First-principles data

Formula, Case, Method, Remark, Reaction energy for separately adsorbed reactants and products [eV]
reaction Si2H6* → 2 SiH3* on Ir(111) precovered with 1.9 hfac per nm², "1.61 nm² cell, hfac: hexafluoroacetylacetonate", RPBE//rev-vdW-DF2, "not checked against measurements; an adsorbed state may be short-lived; only a state on top of the layer, and a chemisorbed one may have been missed; it may split as it lands; a bond is so stretched that an adsorbate may be little more than its pieces", -1.58